Calculated properties

GaNi₄Ca₂Ge₃ (P-4m2, #115) was studied in r2SCAN meta-GGA, where its DOS at the Fermi level equals 0.58 per eV per atom.
Within r2SCAN shifted to the HSE06 gap, Cu₂SrSe₂ (Pnma, #62) is found to have a theoretical blueshift of the absorption onset from the bandgap of 0.09 eV, an absorption threshold for vertical transitions at α = 10 μm⁻¹ of 2.47 eV, a direct absorption coefficient at 589 nm of 5.5 per μm and an ideal solar cell efficiency for a 0.5 μm thick absorber with direct absorption only of 28.1 %.
Within r2SCAN meta-GGA, Co₁₀MnB₃ (Fm-3m, #225) is found to have a relative change in magnetic moment per unit volumetric strain, (dM/M)/(dV/V) of 1.20 and a hydrostatic bulk modulus of 206 GPa.
Within r2SCAN meta-GGA, MnAlCm₃S₇ (P6₃, #173) is found to have a principal EFG component Vzz at the Mn site of -0.28 ×10²¹ V/m², a manganese electric field gradient (EFG) asymmetry parameter of 0.02, a Mn quadrupolar coupling magnitude of 2.27 MHz, a highest Mn NQR frequency of 0.682 MHz, a principal EFG component Vzz at the Al site of -0.24 ×10²¹ V/m² and an aluminum electric field gradient (EFG) asymmetry parameter of 0.04.
WBa₂N₃ (P-1, #2) was studied in r2SCAN meta-GGA, where its theoretical minimum direct band gap with spin-orbit coupling equals 0.82 eV.
Within r2SCAN+U, CuCo₃P₄O₁₆ (Pm, #6) is found to have an electron effective mass m* of 1.60 mₑ.
Within r2SCAN meta-GGA, AgAuS3 (P21/c) is found to have an electron effective mass m* of 0.62 mₑ.
Al₂Eu₃As₄ (C2/c, #15) was studied in r2SCAN+rVV10, where its principal EFG component Vzz at the Al site equals 0.39 ×10²¹ V/m², its aluminum electric field gradient (EFG) asymmetry parameter equals 0.52, its Al quadrupolar coupling magnitude equals 1.39 MHz and its highest Al NQR frequency equals 0.397 MHz.
Within r2SCAN meta-GGA, SrAgGa2 (Cmcm) is found to have an average Bader volume of Sr of 18.7 Å^3, an average Bader volume of Ag of 24.1 Å^3 and an average Bader volume of Ga of 22.5 Å^3.
RbCuMnCl5 (C2/c) was studied in r2SCAN+U+rVV10 shifted to the HSE06 gap, where its theoretical blueshift of the absorption onset from the bandgap equals 0.08 eV, its absorption threshold for vertical transitions at α = 10 μm⁻¹ equals 1.33 eV, its direct absorption coefficient at 589 nm equals 13 per μm and its ideal solar cell efficiency for a 0.5 μm thick absorber with direct absorption only equals 30.6 %.
Within r2SCAN meta-GGA, GaZn₂AgSc₄ (R-3m, #166) is found to have a principal EFG component Vzz at the Ag site of 0.12 ×10²¹ V/m², a silver electric field gradient (EFG) asymmetry parameter of 0.00, a principal EFG component Vzz at the Zn site of 0.29 ×10²¹ V/m², a zinc electric field gradient (EFG) asymmetry parameter of 0.00, a Zn quadrupolar coupling magnitude of 0.854 MHz and a highest Zn NQR frequency of 0.256 MHz.
FeV₃ (Pm-3n, #223) was studied in r2SCAN meta-GGA, where its average partial charge on vanadium by Bader partitioning equals 0.48 e and its average partial charge on iron by Bader partitioning equals -1.44 e.